crystal & symmetry & functional & result \\
\hline
TaFeNiPt & Pmmm, no. 47 & r²SCAN & enthalpy of formation -0.35 eV per atom \\
GdLuHg₂ & P4/mmm, no. 123 & r²SCAN & enthalpy of formation -0.54 eV per atom \\
WO₂(SeO₃) & Cc, no. 9 & r²SCAN & mean W Bader volume 9.1 Å³; mean Se Bader volume 13.7 Å³; mean O Bader volume 15.0 Å³ \\
YCrIrO₆ & P3̄1c, no. 163 & r²SCAN+U & net magnetization 0.00 μB/atom \\
MgAg₃Ga & P2₁/c, no. 14 & r²SCAN & Ag 4d orbital occupancy per atom 9.8; Ag 4d-band center vs. EF (occupied states) -5.20 eV; Ga 4s orbital occupancy per atom 1.5; Ga 4s-band center vs. EF (occupied states) -6.24 eV; Ga 4p orbital occupancy per atom 2.8; Ga 4p-band center vs. EF (occupied states) -3.25 eV \\
Ca₂Ga₂Al₅ & P4/mmm, no. 123 & r²SCAN & absorption cross section per unit volume of a small sphere in water from 400 to 700 nm 9.1 μm²/μm³; absorption cross section per unit volume of a small sphere in water from 700 to 1350 nm 4.3 μm²/μm³ \\
CaPd₄Ag₂ & I4/mmm, no. 139 & r²SCAN & interband contribution to ε2 at 3 eV 12; interband contribution to ε2 at 5 eV 4.8 \\
Ba₂SrI₆ & P6̄2m, no. 189 & r²SCAN shifted to the HSE06 gap + SOC & refractive index for 589 nm light polarised normal to the c axis 2.16; refractive index nc at 589 nm 2.12 \\
C₁₄H₂₀N₂O₃ & C2, no. 5 & r²SCAN+rVV10 & volume 8.0 Å³/atom \\
Pd4Pt2Sn & C2/m & r²SCAN & colour parameter L* 85; CIELAB a* 0.00; b* 5; metric chroma C*ab 5 \\
NbIrIn & P6̄2m, no. 189 & r²SCAN & Nb 4d orbital occupancy per atom 4.2; Nb 4d-band center vs. EF (occupied states) -2.68 eV; Ir 5d orbital occupancy per atom 7.9; Ir 5d-band center vs. EF (occupied states) -3.31 eV; In 5s orbital occupancy per atom 1.0; In 5s-band center vs. EF (occupied states) -7.19 eV \\
K₂ZrSi₃O₉·H₂O & P2₁2₁2₁, no. 19 & r²SCAN & EFG tensor eigenvalue Vzz for Zr -2.15 ×10²¹ V/m²; ηQ(Zr) 0.66; magnitude of CQ(Zr) 9.16 MHz; Zr NQR frequency ν_NQR (highest line) 2.57 MHz \\
TmCo₅P₃ & Pnma, no. 62 & r²SCAN & net magnetisation without the 4f contribution 0.00 μB per formula unit \\
BaAg₅Al₂ & Immm, no. 71 & r²SCAN & spectral extent of optical hyperbolicity 0.00 eV; absorptive part ε2 of the interband dielectric function averaged from 800 to 2500 nm 41 \\
Ba₃Mg₇Ag₄ & C2/m, no. 12 & r²SCAN & electronic DOS at the Fermi energy 0.66 per eV per atom \\
Li6IrO6 & R-3 & r²SCAN & effective mass of electrons in the (001) plane 7.1 m_0; effective mass of electrons along the crystallographic c axis 4.2 m_0 \\
SrPt4Sn12 & Im-3 & r²SCAN & mean Sr Bader volume 20.9 Å³; mean Pt Bader volume 25.5 Å³; mean Sn Bader volume 25.3 Å³ \\
C₁₈H₂₄CdN₁₀O₆ & P1̄, no. 2 & r²SCAN+rVV10 shifted to the HSE06 gap & photon energy at which the direct absorption coefficient reaches 1 μm⁻¹ 4.74 eV; calculated offset of the absorption onset above the band gap 0.08 eV; photon energy at which the direct absorption coefficient reaches 10 μm⁻¹ 5.79 eV; direct optical absorption coefficient α at λ = 589 nm 0.00 per μm; maximum theoretical PV efficiency for a 0.5-micrometer-thick absorber (direct absorption only) 0.0 % \\
La2Ru2Ga2C & C2/m & r²SCAN & shortest Ru–C bond length 1.87 Å; shortest Ru–Ga bond length 2.49 Å; shortest La–C bond length 2.80 Å \\
Ca₂Zn₄InGa₃ & P4̄m2, no. 115 & r²SCAN & absorption cross section per unit volume of a small sphere in water from 400 to 700 nm 13 μm²/μm³; absorption cross section per unit volume of a small sphere in water from 700 to 1350 nm 7.5 μm²/μm³ \\
B₃N₃H₃Br₃ & Pnma, no. 62 & r²SCAN + SOC & valence-band spin splitting 0.00 meV; valence-band spin-splitting constant 0.00 eV Å; conduction-band spin splitting 0.00 meV; conduction-band spin-splitting coefficient α 0.00 eV Å \\
Rb₄Sn₃Cl₁₀ & I4/mmm, no. 139 & HSE06 & calculated band-gap energy 1.49 eV \\
Sc₂NiIn & P4/mmm, no. 123 & r²SCAN & electronic DOS at the Fermi energy 0.52 per eV per atom \\
LaAg₂F₆ & C2/m, no. 12 & r²SCAN & average QTAIM charge of Ag 1.00 e; average QTAIM charge of La 2.43 e; average QTAIM charge of F -0.74 e \\